Simulation summary

[r2SCAN+SOC] L12 CrPt3 in Pm-3m, +2.25% biaxial strain in the (110) plane: computed band gap Eg = 0.0 eV